Simulation summary

Q: What does r2SCAN give for K₄MgCl₆ (R-3c)?
A: The calculated band gap is 5.74 eV.

Q: What does r2SCAN give for BaTaO₃ (Pm-3m) (metal: Al)?
A: The reduction limit against Al is 0.39 V and the capacity for Al of the first step of reduction is 110 mAh/g.